Calculated properties

When LaFeBN (space group P4/nmm) is calculated with r2SCAN+SOC, the m$_{orb}$(La) for M ∥ a is -0.008 Bohr magnetons.
We ran DFT-r2SCAN on Al$_{0.9}$Nb$_{0.1}$O$_{1.6}$ on a single-layer MoS$_{2}$ substrate (remark: a learned potential made the glass; this method failed its lab check) and found that its gate insulator density ρ$_{ins}$ is 3.175 g/cm3 and its electronic contribution to the insulator's dielectric constant is 2.882.
We ran r2SCAN+rVV10 on rubidium mercury iodide (Rb$_{2}$HgI$_{4}$) (space group P2$_{1}$/m) and found that its principal component of the electric field gradient at the mercury site is 4.01 ×10²¹ V/m², its EFG asymmetry parameter η at the Hg site is 0.32, its Hg quadrupolar coupling constant C$_{Q}$ (absolute value) is 37.5 MHz and its highest Hg NQR frequency is 19.1 MHz.
When intermetallic Ta$_{8}$Mn (space group I4/mmm) is calculated with r2SCAN+SOC, the anisotropy constant K is -1.28 MJ/m³ and the magneto-crystalline anisotropy energy E$_{MCA}$ is -1.3 meV per magnetic atom.
When the 197Au Mössbauer spectrum of intermetallic MgAuZn$_{2}$ (space group Pmmn) is calculated with DFT-r2SCAN, the Au quadrupole splitting is -0.55 mm/s, the principal component of the electric field gradient at the gold site is -5.06 ×10²¹ V/m² and the EFG asymmetry parameter η at the Au site is 0.40.
When K3ScSi2O7 (space group P63/mmc) (at 300 K) is calculated with DFT-r2SCAN, the c-axis lattice thermal conductivity is 2.1 W/(m·K).
We ran r2SCAN+SOC on electrons in SnGe$_{3}$Te$_{4}$ (space group Pmn2$_{1}$) (remark: The undoped crystal's own electrons and holes change the coefficient by 10 μV/K or more up to 10¹⁸ per cm³ at 600 K and up to 10¹⁹ at 900 K, and the second set's often at heavier doping and lower temperature too. Those values, of which some even have their sign reversed, hang on the gap, and on giving electrons and holes the same relaxation time. r2SCAN usually makes a gap too narrow) and found that its S at carrier concentration 1e+19 cm⁻³ and T = 900 K is -182 uV/K.
We ran HSE06+SOC on electrons in alpha-V2O5 (space group Pmmn) and found that its S at carrier concentration 1e+20 cm⁻³ and T = 300 K is -255 uV/K and its S at carrier concentration 1e+21 cm⁻³ and T = 300 K is -95 uV/K.
When amorphous Bi22Ta17Te61 oxide is calculated with DFT-r2SCAN (remark: a learned potential made the glass), the dielectric constant κ (static) is 26.432.
When rubidium scandium neptunium sulfide (Rb$_{2}$ScNpS$_{4}$) (space group P2/m) is calculated with r2SCAN+rVV10, the principal component of the electric field gradient at the scandium site is 1.03 ×10²¹ V/m², the EFG asymmetry parameter η at the Sc site is 0.35, the Sc quadrupolar coupling constant C$_{Q}$ (absolute value) is 5.48 MHz and the highest Sc NQR frequency is 1.16 MHz.
When intermetallic Sr$_{2}$MgAu (space group Amm2) is calculated with DFT-r2SCAN, the principal component of the electric field gradient at the gold site is 10.3 ×10²¹ V/m² and the EFG asymmetry parameter η at the Au site is 0.43.
When intermetallic Ta$_{4}$FePt (space group P4/mcc) is calculated with DFT-r2SCAN, the principal component of the electric field gradient at the platinum site is -10.0 ×10²¹ V/m² and the EFG asymmetry parameter η at the Pt site is 0.00.
We ran DFT-HSE06 on an interstitial H atom in stannite-type Cu$_{2}$ZnGeSe$_{4}$ (remark: further charges may be stable) and found that its (+/-) charge transition level above the VBM is 0.81 eV and its (+/-) charge transition level below the CBM is 0.11 eV.
When strontium gold gallium germanide (Sr$_{2}$AuGa$_{4}$Ge$_{3}$) (space group P-4m2) is calculated with DFT-r2SCAN, the principal component of the electric field gradient at the gold site is -15.4 ×10²¹ V/m² and the EFG asymmetry parameter η at the Au site is 0.00.
When C$_{4}$N$_{5}$S$_{3}$ (space group P-1) is calculated with r2SCAN+rVV10 shifted to the HSE06 gap, the optical constant n at 589 nm is 3.02.
We ran r2SCAN+SOC on tetragonal ZnP$_{2}$ and found that its intrinsic S$_{aa}$(900 K) is -203 uV/K and its Seebeck coefficient along c at zero doping and T = 900 K is 391 uV/K.